With r²SCAN+rVV10, we obtain for rubidium tetrabromoaurate [P2$_1$/c, #14] a theoretical density of 5.11 g/cc, a formation energy with respect to competing phases of -26 meV atom⁻¹ and a cohesive energy (E$_{coh}$) of 2.62 eV/atom. Experimentally, RbAuBr4 (phase not stated) has a density of 4.92 g/cm³ (pycnometry).